Computed values

monoclinic BaPb2Si3O9 (space group #15) by HSE06 → calculated lowest direct bandgap 5.05 eV, calculated E_g^SOC 4.64 eV